DFT results

Crystal  Symmetry  Method  Mixing enthalpy with respect to P-43m ZrRuFeSn and P-43m ZrOsFeSn [meV per atom]
Zr₄OsRu₃Fe₄Sn₄  P-43m  DFT (r2SCAN)  1.922